Mo2HfTaC2N2 (C2/m) was studied in PET-MAD-S 1.6 (machine-learned potential), where its θD^el equals 515.3 K.